{"formula": "Ti3Hf2C2N3", "sg": "I4/mmm", "case": "+2.4% biaxial strain in the (001) plane", "xc": "LAK", "electronic density of states near the Fermi level (within about 0.2 eV) [states/eV per atom]": 0.361, "E_strained − E_unstrained [meV per atom]": 20.42, "half-trace of the in-plane stress tensor (compression negative) [GPa]": 12.28}